DFT results

compound & space group & theory & computed absorption threshold measured from the band-gap energy [eV] & threshold energy for direct absorption of 10 per micrometer [eV] & α$_{dir}$(589 nm) [per μm] & ideal solar conversion efficiency of a 0.5 micron thick PV cell without phonon-assisted absorption [%] \\
\hline
RbCrSe2 & R3m & r²SCAN shifted to the HSE06 gap & 0.51 & 2.37 & 0.00 & 14.0 \\
BiLa$_{2}$H$_{3}$ & C2/m & r²SCAN shifted to the HSE06 gap+SOC & 0.25 & 1.22 & 36 & 17.0 \\